Computed values

[r2SCAN+rVV10] H-passivated GaN(000-1), reaction SiH2(g) + H* → SiH3* (insertion in a surface bond) at a surface N atom, H on three top atoms in four, 1.05 nm² cell: d(Si–N) at the TS (bond formed) = 2.08 Å, d(Si–H) at the TS (bond formed) = 1.58 Å, R(N-H) in the transition-state geometry, bond broken = 1.32 Å, lower bound on the magnitude of the imaginary frequency at the transition state = 1245 1/cm